First-principles data

rev-vdW-DF2 predicts that HF adsorbed on Mo(110) precovered with 8.0 O per nm² (1.12 nm² cell) has a shortest bond from adsorbate F to surface Mo of 2.40 Å and a F-H bond length within the adsorbate of 1.00 Å.